Compound  Case  Method  Remark  E_diss at 0 K [eV]
gas-phase dissociation Ni(dmamp)⁻ → Ni + dmamp⁻  dmamp: 1-dimethylamino-2-methyl-2-propoxo  ωB97M-V//ωB97X-D3(BJ)  not checked against measurements; the double hybrid and the other functionals disagree; a ground state's spin is unsure  2.06